With HSE06@PBE, we obtain for the (11$\bar{2}$0) facet of wurtzite ZnSe (P6$_3$mc, no. 186) (4.0 Å slab) a conduction band minimum below the vacuum level of 2.96 eV. Experiment gives ZnSe (F-43m) an electron affinity of 4.09 eV (approximate value).
Calculations on the (010) facet of monoclinic ZrO$_2$ (P2$_1$/c, no. 14) (5.2 Å slab) with PBE yield a conduction band minimum below the vacuum level of 1.02 eV. As measured, ZrO2 (phase not stated) has an electron affinity of 2.07 eV.
Calculations on the (11$\bar{2}$0) facet of trigonal CdMgS$_2$ (P3m1, no. 156) (8.2 Å slab) with r2SCAN yield a conduction band minimum below the vacuum level of 3.60 eV.
With HSE06@PBE, we obtain for the (10-10) surface of InGaS3 (R32) (7.4 Å film) a conduction band minimum below the vacuum level of 4.79 eV.
With PBEsol+D3, we obtain for the (11$\bar{2}$0) facet of wurtzite AlP (P6$_3$mc, no. 186) (9.7 Å slab) a conduction band minimum below the vacuum level of 3.92 eV.
With LDA, we obtain for the (010) facet of orthorhombic CsHClF (Ima2, no. 46) (3.4 Å slab) a conduction band minimum below the vacuum level of 1.71 eV.
Calculations on the (010) surface of orthorhombic Ag2SO4 (Fddd) (8.5 Å film) with LDA yield a conduction band minimum below the vacuum level of 5.09 eV.
With PBE, we obtain for the (11$\bar{2}$0) facet of trigonal Ge$_6$SiC (P3m1, no. 156) (9.6 Å slab) a conduction band minimum below the vacuum level of 4.39 eV.
Calculations on Se$_{S}$ in a sheet of SiS$_2$ (substituted fraction x = 1/24) with r2SCAN+D3(BJ) yield a conduction band minimum below the vacuum level of 3.69 eV.
With PBE+D3(BJ), we obtain for a sheet of ZrSn3S8 (P2/m) (2 layers) a conduction band minimum below the vacuum level of 5.86 eV.
With PBE, we obtain for the (001) facet of monoclinic TiWO$_4$ (P2/c, no. 13) (4.9 Å slab) a conduction band minimum below the vacuum level of 4.36 eV.
With r2SCAN, we obtain for a two-dimensional structure of 1T-SnSSe (layer count 3) (remark: doubtful) a conduction band minimum below the vacuum level of 5.07 eV.
Calculations on the (11$\bar{2}$0) facet of wurtzite GaP (P6$_3$mc, no. 186) (7.8 Å slab) with PBE yield a conduction band minimum below the vacuum level of 3.80 eV. As measured, GaP (F-43m) has an electron affinity of 4 eV (300 K).
Calculations on the (100) facet of orthorhombic Al$_2$InP$_2$As (Imm2, no. 44) (4.0 Å slab) with PBEsol yield a conduction band minimum below the vacuum level of 3.76 eV.
Calculations on the (001) surface of rock-salt BaSe (Fm-3m) (16.7 Å film) with r2SCAN yield a conduction band minimum below the vacuum level of 2.12 eV. In the lab, BaSe (cubic, Fm-3m) shows an electron affinity of 0.95 eV (298 K).
Calculations on the (110) facet of cubic TiNaRbF$_6$ (F$\bar{4}$3m, no. 216) (12.0 Å slab) with HSE06 yield a conduction band minimum below the vacuum level of 3.52 eV.